Q: What does transition-state theory on PBEsol with r²SCAN+rVV10's prefactor give for a single W adatom on two layers of pseudomorphic W on Ta(110) (remark: not checked against measurements; the added element's arrangement is assumed)?
A: The rate constant k_hop(25 °C) per path, easiest direction is 7.8e-06 s⁻¹, the rate constant k_hop(100 °C) per path, easiest direction is 0.023 s⁻¹, the rate constant k_hop(250 °C) per path, easiest direction is 210 s⁻¹ and the rate constant k_hop(400 °C) per path, easiest direction is 34000 s⁻¹.